Calculated properties

formula & space group & method & result \\
\hline
VCrIr6 & P-6m2 & r2SCAN meta-GGA & average Bader volume per V atom 8.4 Å3; average Bader volume per Cr atom 8.7 Å3; average Bader volume per Ir atom 15.5 Å3 \\
Cr4RhIr & F-43m & r2SCAN meta-GGA & mean atoms-in-molecules (AIM) charge on Cr 0.46 e; mean atoms-in-molecules (AIM) charge on Rh -0.66 e; mean atoms-in-molecules (AIM) charge on Ir -1.17 e \\